Simulation summary

Q: What does mBJ give for potassium magnesium zinc fluoride (K2MgZnF6) in Fm-3m?
A: The CBM effective mass is 0.64 mₑ.

Q: What does PET-OMat-S (machine-learned potential) give for Al4CdSSb4 in R3m?
A: The formation energy per atom is -0.26 eV atom⁻¹.

Task: estimate the PBEsol0 result for zinc tin nitride in R3m.
Answer: calculated E_gap 0.39 eV

Task: estimate the GGA-PBEsol result for Al5AsSb4 in I-4m2.
Answer: hole eff. mass (directional harmonic avg.) 0.182 mₑ, G_Hill 30.28 GPa, polycrystalline Young's modulus (Hill) 77.12 GPa, single-crystal elastic constant C11 103.1 GPa and single-crystal elastic constant C12 24.89 GPa

Q: What does r2SCAN+D3(BJ)-ATM give for SrIrCuZn intermetallic in R3m?
A: The density of states within about 0.2 eV of the Fermi energy is 0.408 states/eV per atom and the Fermi velocity averaged over the Fermi surface is 5.111 10⁵ m/s.

Q: What does PBEsol+D3(BJ) give for HSbS2 in C2/m (+2.4% biaxial strain in the (010) plane, other dimensions held)?
A: The strain energy per atom is 4.347 meV/atom and the average in-plane stress (tensile positive) is 1.403 GPa.

Q: What does GGA-PBEsol give for NiTiAl2 intermetallic in P3m1?
A: The volume per atom is 14.4 Å³ per atom.

Q: What does MACE-MPA-0 (machine-learned potential) give for Ta2WAl9 in Fmmm (remark: without LO-TO splitting)?
A: The highest phonon wavenumber at q = 0 (without LO–TO splitting) is 384 cm⁻¹.

Measurements on SnSe2 (phase not stated) find a band gap of 1.0 eV (single crystal, indirect, forbidden transitions, optical absorption).
Task: estimate the HSE06+D3(BJ) result for SnSe2 in R3m.
Answer: calculated E_gap 0.00 eV

Task: estimate the PET-OMat-S (machine-learned potential) result for AsCdNZr in R-3m.
Answer: single-crystal elastic constant C44 49.43 GPa, ν (Hill average) 0.340, polycrystalline longitudinal elastic wave velocity vl 4.348 km/s, transverse wave speed cT in a polycrystalline solid 2.140 km/s and Debye temperature derived from elastic moduli 271.9 K

Q: What does CAM-B3LYP+SOC give for CsAgPo in P4/nmm (+1% biaxial strain in the (001) plane)?
A: The min. optical phonon freq. at Γ (imag. as negative) is 24.20 cm⁻¹.

Task: estimate the PET-OMat-S (machine-learned potential) result for BaCaAu2 intermetallic in P4/mmm.
Answer: bulk elastic modulus 39 GPa

Experiment gives unstrained CdS (hawleyite, F-43m) a refractive index of 2.5 (at 589 nm). Experiment gives unstrained CdS (zincblende, F-43m) an electronic permittivity of 5.27.
Q: What does r²SCAN give for hawleyite (cadmium(II) sulfide) ([001]–[110] shear strain: +2.25%)?
A: The mean clamped-ion dielectric constant is 5.501 and the directionally averaged long-wavelength refractive index is 2.345.

Task: estimate the HSE result for Ge2Si3 in Imm2.
Answer: calculated E_gap 0.93 eV

Q: What does OFR2 give for YAgNiGe2 in I-4m2?
A: The density of states within about 0.2 eV of the Fermi energy is 0.416 states/eV per atom.

Task: estimate the r²SCAN result for Li3Se2Te2V in Cmm2 (cell parameters taken from Li3NbSe2Te2).
Answer: min. optical phonon freq. at Γ (imag. as negative) 37.09 cm⁻¹